Simulation summary

According to B1WC, Na$_{4}$Y$_{2}$ScInS$_{8}$ in C2/m, monoclinic has a calculated minimum vertical band gap of 2.168 eV. At the HLE16 level, C$_{5}$H$_{4}$Br$_{2}$OS$_{2}$ in C2/c, monoclinic shows a calculated minimum vertical band gap of 2.874 eV. At the TASK level, Ag$_{4}$Al$_{3}$GaTe$_{8}$ in Cm, monoclinic (-4.5% strain along [001], no Poisson relaxation) shows a calculated minimum vertical band gap of 0.450 eV. At the HSE06 hybrid DFT level, MgHg3S2Se2 in R3m (on the lattice of MgPb3S2Se2) shows a calculated minimum vertical band gap of 0.649 eV. At the GGA-PBEsol level, Zn4Sn3SiP8 in C2 (+1.2% biaxial strain in the (001) plane) shows a calculated minimum vertical band gap of 0.962 eV. At the DD-RSH-CAM level, cubic double perovskite Sr$_{2}$AlNbO$_{6}$ shows a calculated minimum vertical band gap of 5.943 eV. At the M06 level, Cs$_{4}$Au$_{2}$AsP in Amm2, orthorhombic (uniaxial strain ∥ [100]: -2.4%) shows a calculated minimum vertical band gap of 2.111 eV. At the r2SCAN meta-GGA level, Nb$_{2}$MoO$_{8}$ in Cmm2, orthorhombic (biaxial ε$_{∥}$ = +3%, (001) plane) shows a calculated minimum vertical band gap of 1.817 eV. According to MS1, C$_{8}$H$_{10}$N$_{2}$Se$_{6}$ in P1, triclinic has a calculated minimum vertical band gap of 0.215 eV. At the GGA-PBEsol level, spinel Li$_{2}$MoO$_{4}$ shows a calculated minimum vertical band gap of 3.975 eV. At the HSE06 hybrid DFT level, ZnTe in P6$_{4}$22, hexagonal shows a calculated minimum vertical band gap of 1.273 eV and a hole conductivity effective mass (directional harmonic mean) of 0.214 m_e. When ZnTe (F-43m) is measured, the hole mass is 0.68 m_e. When ZnTe (zinc blende, F-43m) is measured, the band gap is 2.25 eV. According to HISS, C13H10N4O5 in C2 (at 1.5 GPa) has a calculated minimum vertical band gap of 3.171 eV. According to r2SCANh, Sc$_{4}$Au$_{4}$Te$_{7}$Se in R3m, rhombohedral (remark: doubtful) has a calculated minimum vertical band gap of 0.864 eV. According to TASK, GaBSb$_{2}$ in P$\bar{4}$m2, tetragonal has a calculated minimum vertical band gap of 0.304 eV. According to GW (G0W0 from PBE), cubic BaTiO$_{3}$ (sheared by +3% between the [001] and [110] axes) has a calculated minimum vertical band gap of 3.016 eV. When unstrained BaTiO3 (Pm-3m) is measured, the band gap is 3.41 eV (thermal gap from high-temperature equilibrium conductivity (above 600 C), conductivity minimum vs PO2). At the PBEsol0 level, Ca$_{2}$Al$_{2}$O$_{5}$ in Ima2, orthorhombic (8 GPa) shows a calculated minimum vertical band gap of 6.162 eV.